Calculated properties

With PBEsol on HSE06 geometries, we obtain for a Mn_Ga-V_Ga pair in α-GaN (charge +2, spin 5/2, about Cs symmetry, nucleus: Ga with 4 N at 1.92 to 2.00 Å, 3.17 Å from the atom with the most spin, mean of 2 alike) (remark: a state with opposed spins is lower; the ground state is unsure; not a gapped ground state in this method; the isotropic part lacks core polarization) an isotropic hyperfine parameter a(⁶⁹Ga) of 12.0 MHz and a Ga-69 dipolar hyperfine constant A_dip (A∥ = A_iso + 2A_dip) of 1.09 MHz.